Simulation summary

Ru3Sc3Ge2As [P-62m, no. 189] by DFT-r2SCAN => PDOS(E_F) of scandium 3d orbitals per eV per atom of Sc 0.31, PDOS(E_F) of ruthenium 4d orbitals per eV per atom of Ru 0.69, PDOS(E_F) of germanium 4s orbitals per eV per atom of Ge 0.007, PDOS(E_F) of germanium 4p orbitals per eV per atom of Ge 0.22, PDOS(E_F) of arsenic 4s orbitals per eV per atom of As 0.036, PDOS(E_F) of arsenic 4p orbitals per eV per atom of As 0.11
In2ZnHf4 [Cmmm, no. 65] by DFT-r2SCAN => Re ε_r at 633 nm wavelength 5.5, ε_2 at 633 nm 24
Rh2HfMg [P4/mmm, no. 123] by DFT-r2SCAN => width of the hyperbolic frequency range 0.00 eV, average interband contribution to Im(ε) in the 800–2500 nm range 46
Ta2BS [P6_3/mmc, no. 194] by DFT-r2SCAN => volume 14.0 Å³ per atom